When LiCu3MnSe4 (P-43m) is calculated with DFT (r2SCAN), the wavelength of the reflectance dip is 390 nm and the minimum reflectance of the dip is 16 %.

We ran DFT (r2SCAN) on VNiZn (Pmmn) and found that its average volume per atom is 12.4 A^3/atom.

We ran DFT (r2SCAN) on Ca4ZnO5 (I4) and found that its Bader volume averaged over Ca sites is 11.3 Å³, its Bader volume averaged over Zn sites is 10.7 Å³ and its Bader volume averaged over O sites is 14.8 Å³.

We ran DFT (r2SCAN) on Ti2WRh9 (R3m) and found that its colour parameter L* is 84, its a* (CIELAB colour) is -1, its b* coordinate in CIELAB colour space is -6 and its metric chroma C*ab is 6.

We ran DFT (r2SCAN) on La8Au2Al (Imm2) and found that its aluminum electric field gradient (Vzz) is -0.84 ×10²¹ V/m², its Al quadrupolar asymmetry parameter ηQ is 0.40, its Al quadrupolar coupling magnitude is 2.98 MHz and its Al NQR frequency ν_NQR (highest line) is 0.867 MHz.

We ran DFT (r2SCAN) on FeCuAl2 (Fm-3m) and found that its colour parameter L* is 81, its a* (CIELAB colour) is 0.00, its b* coordinate in CIELAB colour space is 11 and its metric chroma C*ab is 11.

When LaCuO3 (Ama2) is calculated with r²SCAN shifted to the HSE06 gap, the a-axis refractive index at 589 nm is 2.89, the refractive index nb at 589 nm is 2.48 and the refractive index n in the crystallographic c direction at λ = 589 nm is 2.27.

We ran r²SCAN+U on Na3UO4 (I4/mmm) and found that its me* (DOS) is 12 mₑ, its 300 K effective density of conduction-band states NC is 1.1e+21 cm⁻³, its CB1–CB2 separation within the CBM spin channel is 0.00 eV, its mdh* is 45 mₑ, its VB effective density of states at 300 K is 7.6e+21 cm⁻³ and its VB1–VB2 splitting in the spin channel of the VBM is 0.99 eV.

We ran r²SCAN shifted to the HSE06 gap on BaGd2CuO5 (Gd211) (Pnma) and found that its refractive index in the long-wavelength limit is 2.05, its high-frequency dielectric constant is 4.18, its refractive index at 589 nm is 2.10, its long-wavelength birefringence is 0.086, its birefringence at a wavelength of 589 nm is 0.112 and its Abbe coefficient is 26.

We ran r²SCAN+rVV10 on SrPb2Se3 (Immm) and found that its E(VB) − E(VB−1) is 0.64 eV.

We ran r²SCAN+rVV10 on C18H15FO (Pc) and found that its Bader volume averaged over C sites is 10.5 Å³, its Bader volume averaged over H sites is 6.4 Å³, its Bader volume averaged over O sites is 13.8 Å³ and its Bader volume averaged over F sites is 14.5 Å³.

When CrFeGe2 (P21) is calculated with DFT (r2SCAN), the Ge 4p electron count per atom (filled states) is 2.8 and the occupied Ge 4p band center relative to the Fermi level is -4.19 eV.

We ran r²SCAN+U shifted to the HSE06 gap on Ba3Fe2Ta6O21 (C2/c) and found that its photon energy at which the direct absorption coefficient reaches 1 μm⁻¹ is 3.91 eV, its calculated optical absorption onset relative to Eg is 0.19 eV, its photon energy at which the direct absorption coefficient reaches 10 μm⁻¹ is 4.59 eV, its α_direct at λ = 589 nm is 0.00 per μm and its ideal solar cell efficiency η (thickness L = 0.5 μm, direct absorption) is 0.1 %.

We ran DFT (r2SCAN) on NiCu14Au (Amm2) and found that its first-neighbor distance r(Cu–Cu) is 2.50 Å, its distance between the nearest copper and gold atoms is 2.55 Å and its distance between the nearest nickel and copper atoms is 2.55 Å.

When Ca2Ir4ZnSi3 (P-4m2) is calculated with DFT (r2SCAN), the K0 is 162 GPa.

We ran DFT (r2SCAN) on CuInZrTe2S (Cmcm) and found that its distance between the nearest copper and sulfur atoms is 2.33 Å, its distance between the nearest copper and tellurium atoms is 2.59 Å, its distance between the nearest zirconium and sulfur atoms is 2.65 Å and its distance between the nearest indium and sulfur atoms is 3.16 Å.